Compound & System & Theory & Remark & Result \\
\hline
thermal ALD of Al3Sc on Al/Sc-terminated Al3Sc(111) from Sc(Me-amd)Cp2, then Al(CH3)2Cl, then H2 & doses: 10 Pa for 2 s then 100 Pa for 10 s then 100 Pa for 10 s, with 5 s purges, Me-amd: N,N'-dimethylacetamidinate & a mean-field microkinetic model on RPBE//rev-vdW-DF2 (worse than guessing on published processes) & this model missed its lab check; the model has no sink for the precursor's carbon, so any that stays limits growth; saturation is unsure, as dense layers rebuild the surface; etching, with solid C favoured; that may be false, as this functional puts deposition too far uphill; etching may be this functional's error & net per-cycle Al growth at 200 °C -1.0 atoms/nm² \\
thermal ALD of RuAl on Al/Ru-terminated RuAl(110) from Ru(chd)(CO)3, then Al(CH3CH(CH2)CH3)3 & doses: 10 Pa for 2 s then 100 Pa for 10 s, with 5 s purges, chd: 1,3-cyclohexadiene & a mean-field microkinetic model on RPBE//rev-vdW-DF2 (worse than guessing on published processes) & this model missed its lab check; growth from the precursor alone may be false; the model has no sink for the precursor's carbon, so any that stays limits growth; no growth of RuAl, with solid Al2O3 favoured; that may be false, as this functional puts deposition too far uphill & net per-cycle Al growth at 100 °C 0.00 atoms/nm²; net per-cycle Ru growth at 100 °C 0.0087 atoms/nm² \\
thermal ALD of CuAl on Al/Cu-terminated η2-CuAl(001) (axes b < c < a) from [Cu(Me-amd)]2, then Al(CH3)3, then H2 & doses: 10 Pa for 2 s then 100 Pa for 10 s then 100 Pa for 10 s, with 5 s purges, Me-amd: N,N'-dimethylacetamidinate & a mean-field microkinetic model on optB88-vdW//rev-vdW-DF2 (worse than guessing on published processes) & this model missed its lab check; growth from the precursor alone may be false; the precursor already loosens a ligand as it lands; the model has no sink for the precursor's carbon, so any that stays limits growth; saturation is unsure, as dense layers rebuild the surface; unlimited, CVD-like growth from an endless supply of gas, off the film's composition, with solid C favoured; the amount may depend on the film's assumed reach & net per-cycle Al growth at 400 °C 76 atoms/nm²; net per-cycle Cu growth at 400 °C 160 atoms/nm² \\
thermal ALD of CuAl2 on Al-terminated θ-CuAl2(001) from Cu(acac)2, then AlI3, then H2 & doses: 10 Pa for 2 s then 100 Pa for 10 s then 100 Pa for 10 s, with 5 s purges, acac: acetylacetonate & a mean-field microkinetic model on rev-vdW-DF2 (worse than guessing on published processes) & this model missed its lab check; the precursor already loosens a ligand as it lands; the model has no sink for the precursor's carbon, so any that stays limits growth; saturation is unsure, as dense layers rebuild the surface; no growth of CuAl2, with solid Al2O3 favoured; that may be false, as this functional puts deposition too far uphill & net per-cycle Al growth at 200 °C 0.00 atoms/nm² \\
thermal ALD of ZrAl3 on Al-terminated D023-ZrAl3(110) from ZrCl4, then Al(CH3CH(CH2)CH3)3 & doses: 10 Pa for 2 s then 100 Pa for 10 s, with 5 s purges & a mean-field microkinetic model on RPBE//rev-vdW-DF2 (worse than guessing on published processes) & this model missed its lab check; the cycles deposit an excess of the co-reactant's metal, off the film's composition; the amount may depend on the film's assumed reach; the co-reactant alone keeps depositing its own metal & net per-cycle Al growth at 300 °C 130 atoms/nm²; net per-cycle Zr growth at 300 °C 4.8 atoms/nm²; net per-cycle Al growth at 400 °C 2200 atoms/nm²; net per-cycle Zr growth at 400 °C 5.4 atoms/nm² \\
thermal ALD of NiAl on Al-terminated NiAl(100) using Ni(iPr-amd)2 followed by Al(C$_2$H$_5$)$_3$ & doses: 10 Pa for 2 s then 100 Pa for 10 s, with 5 s purges, iPr-amd: N,N'-diisopropylacetamidinate & a mean-field microkinetic model on r2SCAN+rVV10//rev-vdW-DF2 (worse than guessing on published processes) & this model missed its lab check; the model has no sink for the precursor's carbon, so any that stays limits growth; no growth of NiAl, with solid AlN favoured; that may be false, as this functional puts deposition too far uphill; the co-reactant alone keeps depositing its own metal; not yet steady & net per-cycle Al growth at 100 °C 0.16 atoms/nm²; net per-cycle Ni growth at 100 °C 0.012 atoms/nm²; net per-cycle Al growth at 200 °C 0.17 atoms/nm²; net per-cycle Ni growth at 200 °C 0.00 atoms/nm² \\